1. near-interface Si dangling bond with two Si neighbours and one O neighbour in Al:HfO2/SiO2/Si(001), 0.4 Å into the Si from interface 4, the lower (001) face of Si against SiO2, total charge 0, reaction: Si• + H2 → Si-H + H: r²SCAN+rVV10 (remark: one path at one site in one model; the released atom ends up bonded, not free; an end point may not be fully relaxed; more than one step, with one saddle converged; the path dips below its start; the reactants have a lower arrangement; the same calculation in HSE06 missed its lab check) forward activation energy 0.76 eV
2. unsaturated bond on a Si atom bonded to three O atoms, close to the interface of SiO2 on Si0.75Ge0.25(110) strained to match Si, 4.3 Å into the amorphous SiO2 from interface 2, total charge 0, reaction: Si-F + H2O → Si-OH + HF: DFT-r2SCAN (remark: one path at one site in one model; not checked against measurements) forward activation energy 1.29 eV, reverse barrier 0.74 eV, reaction energy, ΔE 0.55 eV
3. a Si dangling bond (backed by three O) near the interface of SiO2 on Si(001), 3.1 Å into the amorphous SiO2 from interface 1, total charge 0, reaction: Si• + HF → Si-F + H: DFT-HSE06 (remark: one path at one site in one model; not checked against measurements) forward activation energy 0.94 eV
4. unsaturated bond on a Ga atom bonded to three N atoms, close to the interface of SiO2 on the polar faces of GaN, 0.7 Å into the GaN from interface 1, the Ga face, (0001), of GaN against SiO2, total charge 0, reaction: among the atoms of Ga-Cl + H2O, a step that breaks Ga-O, Ga-O and Ga-Cl and forms Ga-Cl, Ga-O and Ga-O: r²SCAN+rVV10 (remark: one path at one site in one model; a more direct path may be much lower; not checked against measurements) forward activation energy 1.33 eV, reverse barrier 1.69 eV
5. SiO2 on Si0.5Ge0.5(001) strained to Si, Si dangling bond (backed by two Si and one Ge, a centre of the Pb family) near the interface, 0.9 Å into the Si0.5Ge0.5 from interface 1, total charge 0, reaction: Si-Cl + H2O → Si-OH + HCl: RPBE (remark: one path at one site in one model; not checked against measurements) forward activation energy 0.62 eV, reverse barrier 0.13 eV, reaction energy, ΔE 0.49 eV
6. •C≡Si3 defect near the SiO2/4H-SiC(1-100) interface, 1.2 Å into the 4H-SiC from interface 2, total charge 0, reaction: C• + H2 → C-H + H: r²SCAN+rVV10 (remark: one path at one site in one model; the same calculation in HSE06 missed its lab check) forward activation energy 0.71 eV, reverse barrier 0.49 eV, reaction energy, ΔE 0.23 eV
7. regular Si-O bond near the HfO2/Si(001) interface, 0.1 Å into the Si from interface 2, the lower (001) face of Si against HfO2, total charge 0, reaction: Si-O + H2 → Si-H + H-O: HISS (remark: one path at one site in one model; not checked against measurements) forward activation energy 2.50 eV
8. a Ga dangling bond (backed by three N) near the interface of SiO2 on the polar faces of Al0.25Ga0.75N, 0.6 Å into the Al0.25Ga0.75N from interface 1, the metal face, (0001), of Al0.25Ga0.75N against SiO2, total charge 0, reaction: among the atoms of Ga-H + H2O, a step that breaks Ga-H, Ga-O and O-H and forms Al-O, Ga-O and H-H: HISS (remark: one path at one site in one model; a more direct path may be much lower; may include a change elsewhere in the stack; not checked against measurements) forward activation energy 1.44 eV, reverse barrier 0.30 eV
9. vacant oxygen site near the boundary between amorphous SiO2 and the (-201) face of β-phase Ga2O3, 5.1 Å into the amorphous SiO2 from interface 1, total charge 0, reaction: Si-Si + HF → Si-F + H-Si: DFT-HSE06 (remark: one path at one site in one model; an end point may not be fully relaxed; not checked against measurements) forward activation energy 1.40 eV, reverse barrier 3.00 eV, reaction energy, ΔE -1.60 eV